According to r2SCAN-L, Mg2ScZn (space group #99) (remark: doubtful: it includes the strain energy of another functional's geometry) has a formation energy of -0.13 eV/atom.

According to HSE06, neutral antisite gallium on the aluminum sublattice (Ga_Al) in Ga3AlNAs3 (space group #25) (32-atom cell) has a calculated widest gap near the Fermi level of 0.622 eV and a calculated gap between filled and empty levels of 0.622 eV.

According to HSE06, a bromine dopant on a selenium site (Br_Se) in CdInGaSe2Te2 (space group #5) (1 in 10) has a calculated widest gap near the Fermi level of 1.597 eV and a calculated gap between filled and empty levels of 0.000 eV.

According to SCAN+rVV10, the (11-20) surface of Lu2O2Se (space group P63/mmc) (5.6 Å film) has an ionization energy of 5.31 eV.

At the SCAN level, Fr2GeP2 (space group #72) shows a formation energy of -0.45 eV/atom.

According to r2SCAN, a neutral Al vacancy (site 2 of 2) in Ti2TaRu6Al3 (space group P-3m1) (36-atom cell, from the pure elements) has a formation energy of 5.24 eV.

According to OFR2, HfZrNb2Sn2 (space group #107) has a density of states within about 0.4 eV of the Fermi level of 0.596 states/eV per atom.

According to r2SCAN, MoCu4Ni3 (space group #25) has a density of 9.347 g/cm³, a mean distance to the nearest neighbour of 2.454 Å, a lattice constant a of 2.505 Å, a lattice constant b of 8.264 Å, a lattice constant c of 4.516 Å and a mean distance from Cu to its 12 nearest neighbours of 2.553 Å.

According to r2SCAN, a (001)-oriented slab of YS (about 11 Å thick) has a work function of 2.22 eV.

According to BLYP, neutral interstitial oxygen (O_i) in Heusler ZrAu2In (space group #225) (32-atom cell) has a density of states within about 0.4 eV of the Fermi level of 0.411 states/eV per atom.

At the HSE12 level, a (1 1 0)-oriented Hf2FeCu surface (space group #123) (8.8 Å film) shows a net magnetic moment of 0.18 μB/atom.

According to vdW-DF3-opt2, the neutral titanium self-interstitial (Ti_i) in Nb3TiC2Ge2 (space group #156) (32-atom cell, from the pure elements) (remark: doubtful: it includes the strain energy of another functional's geometry) has a formation energy of 1.79 eV.

At the PBEsol level, MoSi3C4 (space group #1) shows a density of states within about 0.4 eV of the Fermi level of 0.351 states/eV per atom.

According to WC, a (0 1 0)-oriented WVO4 surface (space group #60) (5.5 Å film) (remark: not the ground state) has a net magnetic moment of 0.50 μB/atom.

According to r2SCAN+SOC, Y5SbBi4 (space group #71) has a density of states within about 0.2 eV of the Fermi level of 0.143 states/eV per atom.

At the PBEsol level, K2InGaS4 (space group #7) shows a volume of 26.6 Å³/atom.

At the PBEsol level, a neutral tin monovacancy (V_Sn) in a sheet of Sn3S4Se2 (36-atom cell) (remark: doubtful) shows an ionization energy of 5.84 eV.

According to PET-OMat-S+D3(BJ) (machine-learned potential), BiSb3S2Te4 (space group #6) (remark: without LO-TO splitting) has a highest zone-center phonon frequency of 229 cm-1.

According to r2SCAN, the (10-10) surface of ZrNi3Ge2 (space group P63/mmc) (3.4 Å film) has a surface energy of 1.81 J/m2.

According to r2SCAN, neutral interstitial hydrogen (H_i) in Ga2AlN3 (space group #20) (48-atom cell) has a largest shift of a host atom of 0.172 Å.

According to PBEsol, Hf3ZnGa3 (space group #12) has a volume of 17.4 Å³/atom.

At the HSE06 level, W substituting for Re in LiBa2ReN4 (space group P21/m) (1 in 4) (remark: doubtful: two programs disagree under PBEsol) shows a substitution energy of 0.95 eV.

At the LDA level, a neutral O vacancy (site 8 of 10) in Ta3NbO10 (space group P1) (28-atom cell, from the pure elements) (remark: doubtful: it includes the strain energy of another functional's geometry) shows a formation energy of 6.94 eV.

At the r2SCAN level, a gallium dopant on an aluminum site (Ga_Al) (site 1 of 3) in PtCuAl6 (space group #123) (1 in 24) shows a substitution energy of 0.15 eV.

According to optB88-vdW, Hf2TaC2N (space group #156) has a density of states within about 0.2 eV of the Fermi level of 0.264 states/eV per atom.

At the r2SCAN level, a manganese dopant on a molybdenum site (Mn_Mo) (site 2 of 3) in TiMo3Ga2C2 (space group #156) (1 in 12) shows a density of states within about 0.4 eV of the Fermi level of 0.438 states/eV per atom, a spin polarisation near the Fermi level of -6.95 %, a net spin moment of the cell of 3.261 μB and a largest spin moment on one atom of 3.131 μB.

As measured, Al2S3 (P61) has a band gap of 4.1 eV. At the DD-r2SCANH level, Al2S3 (space group Cmc21) shows a calculated band gap of 4.30 eV.

At the LDA level, Cd2BiSbO6 (space group #146) shows a mean electron effective mass of 1.01 m_e.

At the PBEsol level, HfAg4Zn5 (space group #123) shows a density of states within about 0.2 eV of the Fermi level of 0.358 states/eV per atom, a shear modulus (Hill average) of 38.52 GPa, a Young's modulus (Hill average) of 104.1 GPa, an elastic constant C11 of 137.9 GPa, an elastic constant C12 of 105.3 GPa and an elastic constant C13 of 108.3 GPa.

According to BEEF-vdW, Ge3Si2C (space group #156) has a density of states within about 0.4 eV of the Fermi level of 0.098 states/eV per atom.

According to r2SCAN, Cd substituting for Zn in Hf4ZnN3 (space group P63/mmc) (1 in 6) has a lattice constant a of 3.209 Å, a lattice constant c of 24.47 Å, a mean distance from the doped site to its 12 nearest neighbours of 3.090 Å and a change in volume per atom of 0.828 %.

At the PBEsol level, a titanium dopant on a molybdenum site (Ti_Mo) in Mo2Ga2C (space group #194) (1 in 16) shows a density of states within about 0.4 eV of the Fermi level of 0.438 states/eV per atom.